Formula & Space group & lab value & Functional & G-modulus [GPa] & Young's modulus of elasticity [GPa] & Poisson's ratio & Density ρ [g/cm3] & Modulus of hydrostatic compression [GPa] & Ranganathan–Ostoja-Starzewski anisotropy index \\
\hline
Pb2V2O7 & P21/c & density = 6.49 g/cm³ (chervetite) & r2SCAN & 20.2 & 53.1 & 0.31 & 6.32 & 46.0 & 1.8 \\
Cu2B2Se3S & C2 & - & r2SCAN & 56.8 & 144 & 0.27 & 5.37 & 103 & 0.57 \\
WPt6Cu & P4/mmm & - & r2SCAN & 108 & 287 & 0.32 & 19.8 & 272 & 0.55 \\
tetragonal As$_{2}$BiMnO$_{8}$ & I$\bar{4}$m2 & - & r2SCAN+U & 44.2 & 118 & 0.33 & 5.90 & 113 & 1.3 \\
orthorhombic LiNNi & Pmc2$_{1}$ & - & r2SCAN & 33.3 & 85.7 & 0.29 & 3.46 & 34.4 & 25 \\
YCoIn4Ga & P4/mmm & - & r2SCAN & 43.6 & 110 & 0.27 & 7.63 & 78.6 & 0.05 \\
TaWMo6 & P4/mmm & - & r2SCAN & 126 & 327 & 0.30 & 12.3 & 270 & 0.22 \\
monoclinic TetCP & P2$_{1}$ & density = 3.05 g/cm³ (monoclinic) & r2SCAN & 44.9 & 115 & 0.28 & 3.09 & 84.3 & 0.11 \\
Pd3In7 & Im-3m & - & r2SCAN & 44.0 & 113 & 0.28 & 8.69 & 86.3 & 0.10 \\
KMnF4·H2O & C2/c & - & r2SCAN+U & 12.0 & 31.5 & 0.31 & 2.93 & 24.5 & 2.8 \\
triclinic CoCu$_{2}$F$_{8}$ & P$\bar{1}$ & - & r2SCAN+U+rVV10 & 28.7 & 73.9 & 0.29 & 4.36 & 40.9 & 3.1 \\
tetragonal AuIn$_{4}$Pt & P4/mmm & - & r2SCAN & 28.9 & 78.2 & 0.35 & 10.4 & 89.5 & 0.07 \\
Ba2Pd2In3 & C2/m & - & r2SCAN & 19.7 & 52.2 & 0.33 & 7.16 & 48.5 & 1.2 \\
tetragonal Al$_{4}$Ge$_{2}$RhY$_{2}$ & I4/mmm & - & r2SCAN & 65.3 & 160 & 0.23 & 5.17 & 98.1 & 0.09 \\
tetragonal RuTa$_{3}$ & P4/mmm & - & r2SCAN & 103 & 271 & 0.31 & 15.9 & 240 & 0.07 \\
triclinic CAS2 & P$\bar{1}$ & CaAl2Si2O8 (Ca-feldspar, P-1): Young's modulus = 99 GPa; CaAl2Si2O8 (anorthite, P-1): shear modulus = 40 GPa (298 K, average over crystal directions), Poisson's ratio = 0.29 (298 K, average over crystal directions), bulk modulus = 84.2 GPa (298 K, adiabatic, Voigt-Reuss-Hill average); CaAl2Si2O8 (hexagonal anorthite): density = 2.786 g/cm³ & r2SCAN & 41.3 & 108 & 0.31 & 2.71 & 87.4 & 1.0 \\
monoclinic AlNi$_{3}$Si & C2/m & - & r2SCAN & 80.9 & 214 & 0.32 & 6.94 & 201 & 1.1 \\
cubic Al$_{2}$CFeTa$_{3}$ & Fd$\bar{3}$m & - & r2SCAN & 159 & 381 & 0.20 & 11.4 & 208 & 0.00 \\
orthorhombic CuGeMgO$_{4}$ & Imma & - & r2SCAN & 66.9 & 177 & 0.33 & 5.12 & 169 & 1.7 \\
C4H20MnN4O18V6 & P-1 & - & r2SCAN+U+rVV10 & 19.3 & 48.9 & 0.27 & 2.51 & 33.0 & 0.78 \\
orthorhombic AsCoRh & Pnma & - & r2SCAN & 63.0 & 171 & 0.36 & 10.1 & 201 & 0.41 \\
BaGeTe₂ & C2/c & - & r2SCAN+rVV10 & 10.3 & 27.2 & 0.32 & 5.08 & 24.5 & 8.5 \\
orthorhombic V$_{5}$W$_{3}$ & Cmmm & - & r2SCAN & 66.6 & 183 & 0.37 & 11.7 & 238 & 0.54 \\
tetragonal Hf$_{2}$In$_{3}$ & P4/m & - & r2SCAN & 54.9 & 139 & 0.27 & 10.8 & 99.2 & 0.33 \\
tetragonal Ag$_{2}$Au$_{4}$Sr & I4/mmm & - & r2SCAN & 24.7 & 68.0 & 0.38 & 12.7 & 93.8 & 0.72 \\
NiPdAlF6 & C2/c & - & r2SCAN+U & 18.8 & 51.0 & 0.36 & 4.39 & 52.8 & 1.3 \\
hexagonal Au$_{3}$Yb$_{7}$ & P6$_{3}$mc & - & r2SCAN & 12.6 & 34.0 & 0.35 & 10.5 & 38.5 & 0.21 \\
Zr2Pt2Ge & P4/mbm & - & r2SCAN & 41.4 & 114 & 0.38 & 11.4 & 163 & 1.7 \\
orthorhombic Mo$_{4}$Nb$_{3}$Ti & Pmmm & - & r2SCAN & 54.3 & 150 & 0.38 & 8.98 & 212 & 1.1 \\
orthorhombic CaS$_{4}$Y$_{2}$ & Pnma & density = 3.48 g/cm³ (Yb3S4 type, low-temperature modification, X-ray) & r2SCAN & 32.6 & 84.0 & 0.29 & 3.46 & 66.3 & 0.70 \\
hexagonal AsCuSr & P6$_{3}$/mmc & - & r2SCAN & 46.5 & 112 & 0.21 & 5.61 & 62.3 & 0.28 \\
orthorhombic Co$_{2}$Ta$_{3}$Zr & Fmm2 & - & r2SCAN & 58.4 & 160 & 0.37 & 13.1 & 204 & 0.56 \\